Calculated properties

| Formula | Space group | System | Theory | Remark | Magnetization M [μB per atom] |
|---|---|---|---|---|---|
| RuCo2Pd | P4/mmm | - | GGA-PBE | doubtful | 0.00 |
| cubic spinel CdCr₂O₄ | - | FM ordering | PBEsol+U | - | 0.86 |
| W₂MnFe | P4/mmm | fixed V₂MnFe cell | DFT-LDA | - | 0.42 |
| MnO₂ | P4₂nm | under uniaxial strain of +1% in the [110] direction | PBE0 | - | 0.00 |